First-principles data

AM05 gives a substitutional selenium impurity at the chlorine site in InBaLiCl6 in P312, #149 (doped with 5.56% selenium) a net spin moment of the cell of 1 μB and a largest spin moment on one atom of 0.536 μB.
r2SCAN meta-GGA gives a neutral sodium monovacancy in HgNaCsS2 in C2/m, #12 (30-atom simulation cell) a net spin moment of the cell of 1 μB and a largest spin moment on one atom of 0.143 μB.